At the GGA-PBEsol level, a nanosheet of PdTaNbSe<sub>6</sub> shows a WF of 5.27 eV. According to PBE+D3(BJ), NbWS4 (Cm) (+1.2% biaxial strain in the (100) plane) has a maximum distance from S to its first-shell neighbors of 2.477 Å and a relative change in the (100) interplanar spacing of -0.369 %.